rutile stannic oxide (P4₂/mnm, no. 136), zinc substitutional on tin (ZnSn), charge -1, spin 1/2, about Cs symmetry, nucleus: O with 2 Sn at 2.13 to 2.16 Å and 1 Zn at 2.28 Å, with the most spin; r2SCAN on HSE06 geometries (remark: in a test radical the isotropic part was over 25% off the all-electron value); a_iso(¹⁷O): -90.6 MHz; anisotropic ¹⁷O hyperfine coupling constant b (A∥ = a + 2b): -112 MHz
bare (-111) surface of monoclinic HfO₂, reaction SiMe3(NHSiMe3) → SiMe3* + NHSiMe3* (dissociative adsorption), computational cell spanning 1.31 nm^2; r2SCAN+rVV10; slab HOMO energy vs. vacuum before reaction: -6.86 eV; lowest unoccupied eigenvalue of the slab prior to the step (E_vac = 0): -2.34 eV; transition-state shift in the cell's outward dipole with respect to the surface before the reaction step: 0.20 e Å